DFT results

compound, space group, case, theory, result
La8Y2Sb2SeS3, C2/m, -, PET-OMat-S (machine-learned potential), cell volume per atom 30.5 Å^3/atom
TiVSi, P4/nmm, -, r²SCAN, cell volume per atom 14.4 Å^3/atom
Ca2HfFeO6, Fm-3m, -, rMS-RPBEl, "near-Fermi-level density of states (DOS, window half-width ≈ 0.2 eV) 0.373 states/eV per atom; spin polarization near E_F -100 %; largest single-site spin moment (m_max) 1.654 μ_B"
HgZn3S3Te, R3m, -, PET-MAD-S 1.6 (machine-learned potential), bulk modulus 60 GPa
MnFe₂Pt₂Pd, P4/mmm, with the lattice vectors of MnFe₂Pt₂Ni, GGA-PBEsol, "near-Fermi-level density of states (DOS, window half-width ≈ 0.2 eV) 0.879 states/eV per atom; spin polarization near E_F -10.71 %; largest single-site spin moment (m_max) 3.271 μ_B"
CrBiTe₂, R-3m, P = 4.5 GPa, HSE06, "near-Fermi-level density of states (DOS, window half-width ≈ 0.4 eV) 0.242 states/eV per atom; largest single-site spin moment (m_max) 3.083 μ_B"
CuBC₄N₄, P-43m, under biaxial strain of -1% in the (110) plane, r²SCAN, cell volume per atom 15.6 Å^3/atom
Ga₅AlN₂As₄, Cm, -, PET-OMAD-S (machine-learned potential), lowest q = 0 optical phonon frequency ν_opt (minus sign if imaginary) 59.67 cm-1